Simulation summary

* Al2GaPdLa, slab model of the (100) surface, ~9 Å thick ({100} of the parent tetragonal lattice), outermost Al replaced by In: BEEF-vdW density of states within about 0.2 eV of the Fermi level 0.728 states/eV per atom